DFT results

Within r²SCAN, interstitial Ni in ZrN (space group Fm-3m) (remark: not checked against measurements) is found to have a solution energy (against bulk Ni) of 5.82 eV.
CH3OH(ads) → CH2OH(ads) + H(ads) on Rh(111) at a CO precoverage of 9.9 nm⁻² (surface cell area 1.01 nm²) was studied in RPBE//rev-vdW-DF2 (remark: the barrier may be too high, as the path starts above the reactants' lowest state), where its reverse activation barrier from the separately adsorbed products equals 0.18 eV and its energy of the transition state less that on the clean surface, both relative to the gas equals 0.49 eV.
An O atom (bonded to 1 In, 2 Ga and 1 Zn; to 1 In and 2 Ga without the defect; 2.48 Å from the defect) at interstitial H (charge -1; as H on metal; nearest metals Ga at 1.6 Å, Ga at 2.1 Å, Zn at 2.9 Å, Ga at 3.2 Å and Ga at 3.2 Å) in amorphous In-Ga-Zn oxide (In:Ga:Zn = 2:1:2) was studied in r²SCAN (remark: such values missed their lab check; a learned potential made the glass; usually not the lowest form at this charge), where its quadrupole coupling C_Q of ¹⁷O equals 4.80 MHz and its field-gradient asymmetry η equals 0.59.
Within r2SCAN+rVV10, a free-standing (001) slab of polar orthorhombic (Pca21) ZrO2 with 8 cation layers (polar direction c, 27 Å² surface cell with 1 H⁺ attached to the negative face and 1 OH⁻ to the positive face) (remark: not checked against measurements) is found to have a mean bond length in cation layer 7 (counted from the polarization's positive face) of 2.148 Å and a mean bond length in cation layer 8 (counted from the polarization's positive face) of 2.110 Å.
one H substituting for O in amorphous InGaZnO4 (average, 4 sites, each with 3 In + 1 Zn around it) was studied in HSE06 (remark: a learned potential made the glass; not checked against measurements; the RPA puts such levels lower in energy; leaves out sites that trap nothing; some of its traps are shallow in r2SCAN, and may ionise in a larger cell), where its transition level below conduction band (+1/-1) equals -0.64 eV and its transition level below conduction band (+1/-1, after any downhill hop at each charge) equals -0.80 eV.
Within r²SCAN, Cr(i) migration in alpha-quartz SiO2 (space group P3_221) (path: the lowest for long-range travel along one line, charge +2) (remark: the supercell may bias an open shell's anisotropy; not checked against measurements) is found to have a migration barrier at a hydrostatic volume change of -1.5% of 0.429 eV, a migration barrier at a hydrostatic volume change of +1.5% of 0.401 eV, a migration barrier at -2% biaxial strain in the (001) plane of 0.456 eV, a migration barrier at +2% biaxial strain in the (001) plane of 0.368 eV, a migration barrier at -1% strain under uniaxial stress along [100] in the most favourable orientation of 0.455 eV and a migration barrier at +1% strain under uniaxial stress along [100] in the most favourable orientation of 0.415 eV.
Within transition-state theory on rev-vdW-DF2//r2SCAN+rVV10, the reaction [C4H7O]* + Mo(CO)6 → [C4H7O]Mo(CO)5* + CO at a full inhibitor layer of butanal (bound by butanal → C4H7O* + ½ H2; 5.9 per nm²) on clean Mo(110) (1.54 nm² slab cell, gas phase at 10 Pa) (remark: not checked against measurements; from a constrained structure, not a true saddle; with estimated vibrations) is found to have a Arrhenius activation energy of the reaction from the adsorbed state (250 °C) of 4.00 eV, a log10 of the rate constant of the reaction from the adsorbed state in s⁻¹ (250 °C) of -29.5 and a log10 of the reaction probability per collision (250 °C) of -43.3.
Within ωB97M-V//ωB97X-D3(BJ), gaseous SnHEt (name: ethylhydridotin) is found to have a Sn 5p share of the extra electron's orbital in the relaxed anion of 98 % and a root-mean-square radius of the extra electron's orbital in the relaxed anion of 2.2 Å.
Within r2SCAN on r2SCAN+rVV10 geometries, free-standing TiO2(001) (α-PbO2-type parent phase, Pbcn, No. 60, thickness of 3 cation layers) (indices based on a 4.5 × 5.5 × 4.9 Å unit cell, bare surfaces) (remark: not checked against measurements; these methods wrongly put other TiO2 phases below rutile) is found to have an energy relative to the bulk rutile (P42/mnm) phase of 727.5 meV per cation and an energy of the crystal that it was cut from relative to the bulk rutile (P42/mnm) phase of -19.5 meV per cation.
Within B3LYP-D4/C-PCM, the second transition state in the aqueous cleavage of the Si-Si bond of Si(OSiH3)3-SiH3 (a cluster model of silicon under its native oxide) by OH⁻ (3 further explicit waters, etchant at 1 mol/L, associative path; at this point: Si-Si breaks) is found to have a Si-Si distance (bond to the leaving group) of 2.987 Å and a magnitude of the imaginary frequency of 155 cm-1.
F migration by the interstitial mechanism in hcp Co (space group P63/mmc) (path: the lowest for long-range travel) was studied in PBEsol (remark: a rival form or path lies close; the same calculation in RPBE missed its lab check), where its lowest principal value of the saddle's elastic dipole less the ground state's orientation average (positive if it expands the crystal) equals -3.9 eV, its middle principal value of the saddle's elastic dipole less the ground state's orientation average (positive if it expands the crystal) equals 1.1 eV and its highest principal value of the saddle's elastic dipole less the ground state's orientation average (positive if it expands the crystal) equals 2.4 eV.
Within RPBE, selenium impurity at the CSL Σ5 (210)[001] symmetric tilt boundary in fcc copper (area per solute atom of 0.86 nm²) (remark: the same calculation in r2SCAN missed its lab check) is found to have a segregation energy from a substitutional site in bulk Cu (negative if bound) (most stable site) of -0.77 eV.
gaseous Hf(SiH3)(OMe)3⁻ (doublet, anion of: trimethoxo(silyl)hafnium) was studied in ωB97X-D3(BJ) (remark: the ion is at best metastable), where its zero-point energy equals 3.965 eV.
Within PBE0-D3(BJ)//ωB97X-D3(BJ), the reaction SnH3(OH)(g) + e⁻ → SnH3⁺(g) + OH(g) + 2e⁻ (remark: not checked against measurements) is found to have a thermochemical threshold energy at 0 K of 11.33 eV.
Within HSE06 on r2SCAN+rVV10 geometries, polar orthorhombic (Pca21) HfO2 (clamped to the polar phase's (111) plane at -3% biaxial strain, in its own lowest orientation) (remark: not checked against measurements) is found to have a highest filled level relative to the polar Pca21 film's (aligned at the anions) of 0.00 eV and a lowest empty level relative to the polar Pca21 film's (aligned at the anions) of 0.00 eV.
a neutral Sr atom interacting with a neutral Ba atom in vacuum (Φ = V/VC, with VC the bare-nucleus Coulomb repulsion, lowest electronic state found) was studied in scalar-relativistic r2SCAN (remark: not checked against measurements), where its screening function (0.35 Å apart) equals 0.0938, its screening function (0.4 Å apart) equals 0.0734, its screening function (0.45 Å apart) equals 0.0590, its screening function (0.5 Å apart) equals 0.0487, its screening function (0.6 Å apart) equals 0.0339 and its screening function (0.7 Å apart) equals 0.0233.
Within PW6B95-D3(BJ)//ωB97X-D3(BJ), the gas-phase reaction MoOCl4 + Si(OOH)(OSiH3)3 → MoO(OOSi(OSiH3)3)Cl3 + HCl (second reactant: a molecular model of a hydroperoxide; surface modeled: silica) (remark: not checked against measurements) is found to have an activation enthalpy at 298 K (from separated reactants, singlet path) of 7.5 kJ/mol.
Within ωB97M-V//r2SCAN+rVV10, Si(100)-(2×1) with one F on each dimer atom and adsorbed Cl2 (0.85 intact molecules per nm²) (remark: not checked against measurements; at best metastable, as a reacted form is lower in r2SCAN+rVV10) is found to have an adsorption energy (negative if bound) of -0.22 eV.
Within PBEsol, Y5Ge4 (space group Cmce) (r2SCAN structure, axes b < c < a) is found to have a product ρλ of resistivity and mean free path (constant mean free path, along a) of 131 ×10⁻¹⁶ Ω m², a product ρλ of resistivity and mean free path (constant mean free path, along b) of 25.4 ×10⁻¹⁶ Ω m², a product ρλ of resistivity and mean free path (constant mean free path, along c) of 23.5 ×10⁻¹⁶ Ω m² and a product ρλ of resistivity and mean free path (constant mean free path, from the conductivity's mean over directions) of 33.5 ×10⁻¹⁶ Ω m².
the gas-phase dissociative electron attachment e⁻ + RuCp(CO)2 → Ru(CO)2 + Cp⁻ was studied in B2GP-PLYP-D3(BJ)//ωB97X-D3(BJ) (remark: not checked against measurements), where its thermochemical threshold energy at 0 K equals 2.33 eV.
Within r²SCAN, an O atom (bonded to 2 In and 1 Ga; 1.76 Å from the defect) at interstitial H (charge -1; as a hydroxyl; nearest metals In at 2.6 Å, In at 2.7 Å, In at 2.9 Å, In at 2.9 Å and Ga at 3.2 Å) in a-In–Ga–Zn–O with cation ratio In:Ga:Zn = 3:2:1 (remark: not checked against measurements; a learned potential made the glass; it may ionize in a larger cell; metals trap two of the electrons, and in HSE06 such forms are almost never as stable as charge +1; without the cell's charged background, about 0.2 eV higher per unit of positive charge; with the core hole its sign may differ) is found to have an initial-state O 1s binding-energy shift (relative to its element's mean in the defect-free film) of 0.56 eV and an initial-state O 1s binding-energy shift (relative to the same atom without the defect) of 0.02 eV.
the aqueous cleavage of the Si-O bond of Si(OH)3-OSi(OH)F2 (a cluster model of SiO2) by water (helped by H3PO4) (3 further explicit waters, etchant at 1 mol/L, associative path) was studied in ωB97M-V/SMD//B3LYP-D4 (remark: this method missed its lab check), where its electronic energy of the product complex relative to the separated reactants equals -51.5 kJ/mol.
Ge substituting for one Ru atom in the first layer of the Ru(10-11) surface was studied in BEEF-vdW on rescaled rev-vdW-DF2 geometries (remark: the same calculation in rev-vdW-DF2 missed its lab check on pure metals), where its substitution energy (Ge taken from solid Ge, Ru returned to solid Ru) equals -1.63 eV and its segregation energy (from the like site 4.4 Å deep, negative if this site is favored) equals -1.83 eV.
anatase TiO2:Ce (1 Ce_Ti per 8 f.u.) (stress-free, space group Cm) was studied in PBEsol (remark: not checked against measurements; functionals give different space groups), where its lowest zone-center optical phonon (24-atom cell, no LO-TO splitting) equals 25 cm-1 and its highest zone-center optical phonon (24-atom cell, no LO-TO splitting) equals 831 cm-1.
the gas-phase dissociation Sb(SiMe3) → Sb + SiMe3 was studied in r2SCAN-D4//ωB97X-D3(BJ) (remark: not checked against measurements), where its bond dissociation energy at 0 K equals 2.26 eV.
Within r2SCAN-D4/SMD//B3LYP-D4, the hydrolysis of the Si–O bond of Si(CH3)2F-OSiH3 (a low-k organosilicate cluster model) in aqueous solution (associative route in pure H₂O, 3 explicit waters in addition to the reactants) (remark: this method missed its lab check; a lower path may exist) is found to have a Gibbs energy barrier at 25 °C (largest rise from the reactants or any minimum reached first) of 94.6 kJ/mol and a log10 of the Eyring rate per bond in s⁻¹ (25 °C, in pure water) of -3.8.
hexagonal NbSi2 (10-10) (space group P6_422) (outer planes as cut: Nb/Si2/Si/Nb2 at depths of 0.0/0.7/1.3/2.1 Å) was studied in optB88-vdW//rev-vdW-DF2 (remark: not checked against measurements), where its work function equals 3.88 eV. As measured, NbSi2 (P6222) has a work function of 4.18 eV (298 K).
the aqueous cleavage of the Si-Sb bond of SiH2(OH)-SbH2 (a cluster model of antimony-doped silicon) by HF (extra explicit waters: 3, etchant: 1 M, mechanism: associative) was studied in LC-ωPBE-D3(BJ)/SMD//B3LYP-D4 (remark: this method missed its lab check; the change with temperature is unreliable), where its log10 of the Eyring rate per bond in s⁻¹ (80 °C, 1 mol/L of etchant) equals 3.5.
Within LAK + Boltzmann transport with a constant mean free path, Sc2MgGa2 (space group P4/mbm) (r2SCAN structure) (remark: not checked against measurements) is found to have a transverse orbital magnetoresistance Δρ/ρ (averaged over three axes, with field times mean free path at 100 T nm) of 2.4 %, a transverse orbital magnetoresistance Δρ/ρ (averaged over three axes, with field times mean free path at 1000 T nm) of 46 %, a longitudinal orbital magnetoresistance Δρ/ρ (averaged over three axes, with field times mean free path at 100 T nm) of 1.4 % and a longitudinal orbital magnetoresistance Δρ/ρ (averaged over three axes, with field times mean free path at 1000 T nm) of 24 %.
Within PBEsol on HSE06 geometries, the model's only N atom bonded to three Ga and one H in the Al0.25Ga0.75N in a stack of (0001) Al0.25Ga0.75N capped with Al2O3 (remark: atoms' shifts narrowly missed their lab check; one small model of the interface; the glass has partly ordered) is found to have an initial-state N 1s binding-energy shift (relative to the mean line inside the Al0.25Ga0.75N) of 0.54 eV.
solid V(thd)2O (molecular crystal, space group P21, 2 formula units per primitive cell, an ordered model of a disordered crystal) was studied in rev-vdW-DF2, where its mean V-O bond length equals 1.901 Å, its shortest intermolecular O-H contact equals 2.38 Å, its shortest intermolecular C-H contact equals 2.76 Å, its shortest intermolecular H-H contact equals 2.22 Å and its shortest intermolecular V-C contact equals 4.07 Å.
Within ωB97M-V without VV10//ωB97X-D3(BJ), gaseous PH2(OH) (name: hydroxyphosphine) is found to have a dipole moment of 0.78 D.